First-principles data

## hexagonal Sc$_{6}$CuP$_{2}$ (P$\bar{6}$2m)
r2SCAN results
ε$_{2}$^inter(0.5 eV): 26
ε$_{2}$^inter(0.75 eV): 17
ε$_{2}$^inter(1 eV): 29
ε$_{2}$^inter(1.25 eV): 23
ε$_{2}$^inter(1.5 eV): 22
ε$_{2}$^inter(2 eV): 12

## tetragonal Y$_{2}$Au$_{4}$CdIn (P4/mmm)
r2SCAN results
ε$_{2}$^inter(0.5 eV): 75
ε$_{2}$^inter(0.75 eV): 50
ε$_{2}$^inter(1 eV): 35
ε$_{2}$^inter(1.25 eV): 26
ε$_{2}$^inter(1.5 eV): 20
ε$_{2}$^inter(2 eV): 8.9